K2Ni2Te3O9 [R3m] by r²SCAN+U -> enthalpy of formation -1.37 eV/atom
FeAl2O4 [I41/amd] by r²SCAN+rVV10 -> density 4.31 g/cm3, energy relative to competing phases 59 meV per atom, E_coh 6.17 eV/atom [experiment: FeAl2O4 (hercynite spinel, Fd-3m): density = 4.258 g/cm³]
barium nickel chromium fluoride (BaNiCrF7) [Imma] by GGA-PBE -> net magnetic moment μ 0.10 μ_B/atom
Li3EuBi2 [P-3m1] by r2SCAN meta-GGA -> net magnetic moment μ 0.00 μ_B/atom